1. ScBiMnTe4, 2D sheet: GGA-PBE average nearest-neighbor distance ⟨d_NN⟩ 2.934 Å, geometric thickness (center to center of the outermost atoms) 10.60 Å, a-axis lattice constant 4.239 Å, mean bond length between the Sc site and its 6 nearest neighbours 2.986 Å
2. Cd4Se2STe (Pmm2), uniaxially strained by +3% along [100], zero transverse strain: r²SCAN average nearest-neighbor distance ⟨d_NN⟩ 2.651 Å, shortest Se–neighbor distance in the first coordination shell 2.679 Å, longest Se–neighbour distance in the first coordination sphere 2.699 Å
3. GeSnSSe3, 2D sheet, lattice fixed to that of TiSnSSe3: GGA-PBE average nearest-neighbor distance ⟨d_NN⟩ 2.582 Å, geometric thickness (center to center of the outermost atoms) 3.181 Å, mean bond length between the Ge site and its 6 nearest neighbours 2.574 Å
4. ordered Ge0.5Si0.5O2 (P21/c), lattice fixed to that of SnSiO4: r²SCAN average nearest-neighbor distance ⟨d_NN⟩ 1.858 Å, mean bond length between the Ge site and its 6 nearest neighbours 2.037 Å
5. beta-Si3N4 (P63/m), +2.25% uniaxial strain along [0001], other dimensions held: GGA-PBE average nearest-neighbor distance ⟨d_NN⟩ 1.750 Å, shortest N–neighbor distance in the first coordination shell 1.748 Å, longest N–neighbour distance in the first coordination sphere 1.769 Å
6. LiMgZnMn3O8 (R3m), -2.25% biaxial strain in the (0001) plane, other dimensions held: GGA-PBEsol average nearest-neighbor distance ⟨d_NN⟩ 1.892 Å, shortest Mg–neighbor distance in the first coordination shell 2.005 Å, longest Mg–neighbour distance in the first coordination sphere 2.014 Å
7. Ni5Hf (F-43m), shear strain of +4.5% between the [110] and [001] directions: GGA-PBEsol average nearest-neighbor distance ⟨d_NN⟩ 2.417 Å, shortest Hf–neighbor distance in the first coordination shell 2.692 Å, longest Hf–neighbour distance in the first coordination sphere 2.904 Å
8. copper dialuminide (CuAl2) (I4/mmm), lattice fixed to that of RuAl2: r²SCAN average nearest-neighbor distance ⟨d_NN⟩ 2.580 Å, mean bond length between the Cu site and its 14 nearest neighbours 2.778 Å
9. ordered InSb0.75As0.25 (P-43m), lattice fixed to that of In4Sb3P: GGA-PBE average nearest-neighbor distance ⟨d_NN⟩ 2.752 Å, mean bond length between the As site and its 4 nearest neighbours 2.704 Å
10. Al5P3As2 (R3m), on the lattice of Ga5P3As2: GGA-PBEsol average nearest-neighbor distance ⟨d_NN⟩ 2.378 Å, mean bond length between the Al site and its 4 nearest neighbours 2.393 Å
11. Lu2NiSiS6 (P4/mmm), on the lattice of La2NiSiS6: GGA-PBEsol average nearest-neighbor distance ⟨d_NN⟩ 2.401 Å, mean bond length between the Lu site and its 12 nearest neighbours 3.211 Å
12. cubic BZO (Pm-3m), +4.5% (001) biaxial strain, out-of-plane dimension fixed: GGA-PBE average nearest-neighbor distance ⟨d_NN⟩ 2.345 Å, shortest Zr–neighbor distance in the first coordination shell 2.118 Å, longest Zr–neighbour distance in the first coordination sphere 2.213 Å
13. tungsten(IV) selenide (WSe2), 2D sheet: GGA-PBEsol average nearest-neighbor distance ⟨d_NN⟩ 2.524 Å, geometric thickness (center to center of the outermost atoms) 3.349 Å, a-axis lattice constant 3.270 Å, mean bond length between the Se site and its 3 nearest neighbours 2.524 Å
14. NiO, sheet, on the lattice of SnO: GGA-PBEsol (remark: doubtful) average nearest-neighbor distance ⟨d_NN⟩ 1.905 Å, geometric thickness (center to center of the outermost atoms) 0.467 Å, mean bond length between the Ni site and its 4 nearest neighbours 1.905 Å
15. AgPd (P-6m2), lattice fixed to that of AuAg: LDA average nearest-neighbor distance ⟨d_NN⟩ 2.850 Å, mean bond length between the Pd site and its 12 nearest neighbours 2.856 Å
16. MgLi (Pm-3m), on the lattice of MgAg: GGA-PBEsol average nearest-neighbor distance ⟨d_NN⟩ 2.843 Å, mean bond length between the Li site and its 8 nearest neighbours 2.843 Å
17. CoTiGe (P-62m), +1.6% (0001) biaxial strain, out-of-plane dimension fixed: GGA-PBEsol average nearest-neighbor distance ⟨d_NN⟩ 2.465 Å, shortest Ti–neighbor distance in the first coordination shell 2.614 Å, longest Ti–neighbour distance in the first coordination sphere 3.182 Å
18. GaIn4AlTe3Se3, 2D sheet, biaxial strain ε_∥ = -1.5%: r²SCAN average nearest-neighbor distance ⟨d_NN⟩ 2.577 Å, geometric thickness (center to center of the outermost atoms) 5.548 Å, shortest Ga–neighbor distance in the first coordination shell 2.504 Å, longest Ga–neighbour distance in the first coordination sphere 2.704 Å
19. WSSe, 2D sheet, biaxial strain ε_∥ = +3.2%: GGA-PBE average nearest-neighbor distance ⟨d_NN⟩ 2.489 Å, geometric thickness (center to center of the outermost atoms) 3.181 Å, shortest Se–neighbor distance in the first coordination shell 2.563 Å, longest Se–neighbour distance in the first coordination sphere 2.563 Å
20. LaRh3B (Pm-3m), +2.25% uniaxial strain along [001], other dimensions held: GGA-PBEsol average nearest-neighbor distance ⟨d_NN⟩ 2.296 Å, shortest B–neighbor distance in the first coordination shell 2.112 Å, longest B–neighbour distance in the first coordination sphere 2.159 Å
21. Cu2NF (P-4m2), +3% biaxial strain in the (001) plane, other dimensions held: GGA-PBE average nearest-neighbor distance ⟨d_NN⟩ 1.989 Å, shortest N–neighbor distance in the first coordination shell 1.907 Å, longest N–neighbour distance in the first coordination sphere 1.907 Å
22. Fe6Ru (C2/m), uniaxially strained by +3% along [010], zero transverse strain: GGA-PBEsol average nearest-neighbor distance ⟨d_NN⟩ 2.424 Å, shortest Ru–neighbor distance in the first coordination shell 2.474 Å, longest Ru–neighbour distance in the first coordination sphere 2.880 Å
23. AlInGaN3 (Imm2), lattice fixed to that of ScInAlN3: GGA-PBEsol average nearest-neighbor distance ⟨d_NN⟩ 2.105 Å, mean bond length between the Ga site and its 6 nearest neighbours 2.200 Å
24. ordered Hf0.5Zr0.5 (P-6m2), +3% (0001) biaxial strain, out-of-plane dimension fixed: GGA-PBEsol average nearest-neighbor distance ⟨d_NN⟩ 3.156 Å, shortest Zr–neighbor distance in the first coordination shell 3.156 Å, longest Zr–neighbour distance in the first coordination sphere 3.263 Å
25. B2 lithium auride, shear strain of +4.5% between the [001] and [110] directions: GGA-PBEsol average nearest-neighbor distance ⟨d_NN⟩ 2.617 Å, shortest Li–neighbor distance in the first coordination shell 2.617 Å, longest Li–neighbour distance in the first coordination sphere 2.730 Å
26. NbPbSr2O6 (P4/mmm), lattice fixed to that of Sr2TiNbO6: r²SCAN average nearest-neighbor distance ⟨d_NN⟩ 2.117 Å, mean bond length between the Pb site and its 6 nearest neighbours 2.026 Å
27. CdCaSi2O6 (C2/c), lattice fixed to that of CaZnSi2O6: r²SCAN average nearest-neighbor distance ⟨d_NN⟩ 1.714 Å, mean bond length between the Cd site and its 6 nearest neighbours 2.188 Å
28. Li4SiGeO6 (Cm), +2.4% uniaxial strain along [001], other dimensions held: GGA-PBEsol average nearest-neighbor distance ⟨d_NN⟩ 1.763 Å, shortest Si–neighbor distance in the first coordination shell 1.612 Å, longest Si–neighbour distance in the first coordination sphere 1.703 Å
29. CoMnLu (Imma), lattice fixed to that of ScMnCo: GGA-PBEsol average nearest-neighbor distance ⟨d_NN⟩ 2.478 Å, mean bond length between the Lu site and its 16 nearest neighbours 2.861 Å
30. Nb2TaN3 (Pmn21), +1.6% (001) biaxial strain, out-of-plane dimension fixed: r²SCAN average nearest-neighbor distance ⟨d_NN⟩ 2.241 Å, shortest Nb–neighbor distance in the first coordination shell 2.241 Å, longest Nb–neighbour distance in the first coordination sphere 2.265 Å
31. TiV2NbO8 (Immm), +0.75% shear strain between [100] and [001]: GGA-PBEsol average nearest-neighbor distance ⟨d_NN⟩ 1.944 Å, shortest Ti–neighbor distance in the first coordination shell 1.953 Å, longest Ti–neighbour distance in the first coordination sphere 1.968 Å
32. ordered InP0.4Sb0.6 (Imm2), uniaxially strained by +2% along [010], zero transverse strain: r²SCAN average nearest-neighbor distance ⟨d_NN⟩ 2.666 Å, shortest P–neighbor distance in the first coordination shell 2.582 Å, longest P–neighbour distance in the first coordination sphere 2.636 Å